First-principles data

Zr$_{13}$Re$_2$Te$_{12}$ (Cm), dopants on mutually distant sites / r2SCAN / shortest distance between the two Re atoms: 5.731 Å